DFT results

## bare monoclinic HfO2(-111), surface Hf atom (bonded to 6 O, and to F of the adsorbate; 0.9 Å below the adsorbate-free surface's top heavy atom; one of 3 alike) beside reacted SF4 (split into F3S (on Hf and O) and F (on Hf)), coverage 0.76 per nm²
PBEsol ΔSCF on r2SCAN+rVV10 geometries results
remark: its lab check passed, but had no case like this; its calibration, in a metal, may not carry over; other products may be lower; less sure for a transition metal in a compound
Hf 4f7/2 binding energy (referenced to the vacuum level of the adsorbate-free surface, calibrated to one measured line): 21.37 eV